Simulation summary

CaFCl in P63/mmc, (11-20) surface, 5.9 Å film
functional: HSE06@PBE
valence band maximum below the vacuum level: 7.73 eV

rhombohedral ordered Hf0.75Ti0.25C in R-3m, (11-20) face, 8.0 Å film
functional: DFT-LDA
workfunction: 4.07 eV

orthorhombic TaNbAsP in Imm2
functional: DFT (PBEsol)
lattice constant a: 3.360 Å
lattice parameter b: 3.388 Å
cell length c: 11.46 Å
density: 9.665 g/cm^3
avg. NN distance rNN: 2.539 Å
shortest nearest-neighbor distance: 2.510 Å

triclinic SiGe3As4O2 in P1
functional: PBE+D3
direction-averaged hole mass mh (harmonic mean): 0.377 mₑ
mixing energy relative to Si2As2O and Ge2As2O in the Cmc21 structure: -4.299 meV atom⁻¹